DFT results

Within r2SCAN+D4, Bi$_{2}$SbTe$_{3}$ (No. 164) is found to have a formation energy of -0.22 eV/atom.

KNa8In4 (I4/mmm) was studied in r2SCAN meta-GGA, where its shear modulus equals 9 GPa and its Young's modulus equals 22 GPa.

Bi$_{5}$Ga$_{2}$O$_{12}$ (No. 12) was studied in r2SCAN meta-GGA (remark: the magnetic order is undecided), where its largest atomic moment equals 0.09 μB, its magnetisation equals 0.04 T, its size of the spin polarisation at Fermi level equals 70 % and its lead of parallel spins over the best other order equals 1 meV per magnetic atom.

Within r2SCAN+rVV10, for the best-conducting or the mean polarisation, Ta$_{3}$Mo$_{3}$N$_{4}$ (No. 99) (remark: above a zero of ε1 at 2.35 eV that is too damped to count) is found to have an energy of the lowest plasmon for the best-conducting or the mean polarisation of 15.59 eV.

ordered CuGaTe$_{0.5}$S$_{1.5}$ (No. 5) was studied in strained cells' levels (r2SCAN, without spin-orbit coupling), where its electrons' deformation potential equals 6.2 eV.

The (001) surface of LaGeH (Pnma) was studied in r2SCAN meta-GGA, where its surface energy equals 0.97 J/m2.

Within r2SCAN+rVV10, a (101) slab of BaP$_{4}$Te$_{2}$ (No. 62) is found to have a surface energy of 0.40 J/m2.

Pb$_{3}$TiO$_{5}$ (No. 4) was studied in self-consistent phonons (a learned potential corrected by r2SCAN, on DFT's structure as the potential relaxed it when warm), where its temperature from which it is stable by SCPH in a potential corrected to r2SCAN equals 0.0 K, its anharmonicity σ, without zero-point motion, at 300 K by SCPH in a potential corrected to r2SCAN equals 0.28, its static frequency of the softest mode that doubles the cell at 300 K by SCPH in a potential corrected to r2SCAN equals 19 cm⁻¹, its static frequency of the lowest optical mode at Γ at 300 K by SCPH in a potential corrected to r2SCAN equals 26 cm⁻¹, its static frequency of the lowest optical mode at Γ, if it's polar, at 300 K by SCPH in a potential corrected to r2SCAN equals 26 cm⁻¹ and its lowest static frequency in the superlattice at 300 K by SCPH in a potential corrected to r2SCAN equals 19 cm⁻¹.

Within HSE06 hybrid DFT, K2HgSiTe4 (I-42m) (temperature: 300) is found to have a lattice thermal conductivity in its best direction at 300 K by the Boltzmann equation in HSE06 of 0.92 W/(m K), a mean lattice thermal conductivity with one isotope of each element at 300 K by the Boltzmann equation in HSE06 of 0.55 W/(m K), a share of the heat-carrying phonons' scattering that is by four-phonon collisions at 300 K by the Boltzmann equation in HSE06 of 20.5 %, a free path beyond which half of the heat is carried at 300 K by the Boltzmann equation in HSE06 of 8.6 nm, a lattice thermal conductivity along a at 300 K by the Boltzmann equation in HSE06 of 0.34 W/(m K) and a lattice thermal conductivity along b at 300 K by the Boltzmann equation in HSE06 of 0.34 W/(m K).

BaPdIn6 (P4/mmm) was studied in r2SCAN meta-GGA, where its product of λ and the phonons' mean square energy in r2SCAN, with any correction for spin-orbit coupling equals 45 meV² and its logarithmic mean energy of the phonons that couple in r2SCAN, with any correction for spin-orbit coupling equals 8.7 meV.

Mg3MnTe4 (I-42m) was studied in r2SCAN meta-GGA (remark: without LO-TO splitting), where its highest zone-center phonon equals 270 cm-1.

Pr$_{2}$Ni$_{3}$Rh (No. 166) was studied in r2SCAN meta-GGA, where its volume equals 16.8 Å³/atom.